Computed values

HSE06 run on Mg_In + H near the interface of amorphous HfO2 on amorphous In2O3, 3.0 Å from interface 1 on the amorphous In2O3 side (remark: one site in one model; shallow levels aren't counted; its depth differs with its charge) finished: stable charge with the Fermi level at the VBM of amorphous In2O3 = 2 e, stable charge with the Fermi level at the CBM of amorphous In2O3 = 0.00 e